DFT results

amorphous In-Zn oxide (In:Zn = 5:1), In atom (bonded to 5 O; to 6 O without the defect; 2.43 Å from the defect) at an O vacancy holding two H (charge 0; as two H on metals; the missing O was bonded to 2 In and 1 Zn; nearest metals Zn at 1.9 Å, In at 2.2 Å, In at 2.4 Å, Zn at 3.2 Å and In at 3.4 Å) by LAK on r²SCAN geometries (remark: such values missed their lab check, which had only other elements; a learned potential made the glass; the structure isn't a minimum in HSE06) => ¹¹⁵In quadrupolar coupling constant C_Q -296 MHz
amorphous In-Zn mixed oxide with a molar In-to-Zn ratio of 2:1, In atom (bonded to 4 O; 3.56 Å from the defect) at an O vacancy holding one H (charge +1; as H on metal; the missing O was bonded to 4 In; nearest metals In at 1.9 Å, In at 2.4 Å, In at 2.4 Å, In at 2.8 Å and Zn at 3.5 Å) by r²SCAN (remark: such values missed their lab check, which had only other elements; a learned potential made the glass) => ¹¹⁵In quadrupolar coupling constant C_Q 368 MHz, quadrupolar asymmetry parameter η_Q 0.15
amorphous In-Ga mixed oxide with a molar In-to-Ga ratio of 2:1, In atom (bonded to 6 O; 3.00 Å from the defect) at an O vacancy holding one H (charge -1; as H on metal; the missing O was bonded to 1 In and 2 Ga; nearest metals Ga at 1.7 Å, Ga at 1.9 Å, In at 1.9 Å, In at 3.2 Å and In at 3.3 Å) by LAK on r²SCAN geometries (remark: such values missed their lab check, which had only other elements; a learned potential made the glass; it may ionize in a larger cell; metals trap two of the electrons, and in HSE06 such forms are almost never as stable as charge +1) => ¹¹⁵In quadrupolar coupling constant C_Q 148 MHz